Task: estimate the PET-OMat-S (machine-learned potential) result for cubic VW3 in Fm-3m, No. 225.
Answer: energy of mixing from V and W in the Im-3m structure -82.30 meV/atom